Simulation summary

Task: estimate the HSE06 result for a Ga dangling bond with three N back-bonds plus an added Br atom near the interface between Si3N4 and the polar faces of GaN (interface 1 (Si3N4 on Ga-polar GaN(0001)), 0.6 Å into the GaN) (remark: one site in one model; the passivant also bonds to other atoms; this method missed its lab check).
Answer: isotropic part of the 14N hyperfine tensor at the atom with the largest spin, charge state +1 31.0 MHz

Q: What does HSE06 give for an O vacancy with 2 N in place of 2 O beside it near the interface of amorphous SiO2 on β-Ga2O3(-201) (1.0 Å into the β-Ga2O3 from interface 1) (remark: one site in one model; involves a charge at which two N have bonded as N2 or its anion; the defect moves or rebonds away from this site; this method missed its lab check)?
A: The isotropic part of the 14N hyperfine tensor at the atom with the largest spin, charge state +3 is 25.2 MHz.

Task: estimate the HSE06 result for V_O–N complex near the a-Al2O3/a-InGaZn4O7 interface (0.2 Å from interface 1 on the amorphous Al2O3 side) (remark: one site in one model; the defect moves or rebonds away from this site; this method missed its lab check).
Answer: isotropic part of the 14N hyperfine tensor at the atom with the largest spin, charge state +4 51.4 MHz

Task: estimate the HSE06 result for interstitial N near the interface of SiO2 on Si3N4 (1.2 Å into the amorphous SiO2 from interface 1, bonded to 1 N at charge +3, bonded to 3 Si at charge -3) (remark: one site in one model; its rebonding leaves an atom further out short of a bond; this method missed its lab check).
Answer: isotropic part of the 14N hyperfine tensor at the atom with the largest spin, charge state +2 19.9 MHz

Q: What does HSE06 give for V_O–N complex near the a-SiO2/a-InGaZnO4 interface (2.2 Å from interface 2 on the amorphous InGaZnO4 side) (remark: one site in one model; the passivant doesn't stay bonded at the defect; this method missed its lab check)?
A: The isotropic part of the 14N hyperfine tensor at the atom with the largest spin, charge state +4 is 18.9 MHz.

Q: What does HSE06 give for interstitial O near the interface of HfO2 on GaN(0001) (5.4 Å into the GaN from interface 2, the N face, (000-1), of GaN against HfO2, bonded to 4 Ga at charge +2, bonded to 2 Ga + 1 N at charge 0) (remark: one site in one model; the defect moves or rebonds away from this site; this method missed its lab check)?
A: The isotropic part of the 14N hyperfine tensor at the atom with the largest spin, charge state +1 is 17.5 MHz.

Task: estimate the HSE06 result for an O vacancy with 2 N in place of 2 O beside it near the interface of amorphous HfO2 on amorphous In2O3 (1.0 Å into the amorphous HfO2 from interface 1) (remark: one site in one model; the defect moves or rebonds away from this site; this method missed its lab check).
Answer: isotropic part of the 14N hyperfine tensor at the atom with the largest spin, charge state +1 21.5 MHz

Q: What does HSE06 give for V_O–N complex near the a-HfO2/a-SiO2 interface (0.8 Å from interface 1 on the amorphous SiO2 side) (remark: one site in one model; this method missed its lab check)?
A: The isotropic part of the 14N hyperfine tensor at the atom with the largest spin, charge state 0 is 26.0 MHz.

Task: estimate the HSE06 result for N_O-H complex near the a-HfO2/a-In3GaZn2O8 interface (0.5 Å from interface 1 on the amorphous In3GaZn2O8 side) (remark: one site in one model; the passivant doesn't stay bonded at the defect; this method missed its lab check).
Answer: isotropic part of the 14N hyperfine tensor at the atom with the largest spin, charge state +3 27.5 MHz

Q: What does HSE06 give for a Ga dangling bond with three N back-bonds and added OH near the SiO2 interface on the polar faces of GaN (interface 1 (SiO2 on Ga-polar GaN(0001)), 0.6 Å into the GaN) (remark: one site in one model; the passivant also bonds to other atoms; this method missed its lab check)?
A: The isotropic part of the 14N hyperfine tensor at the atom with the largest spin, charge state +1 is 31.0 MHz.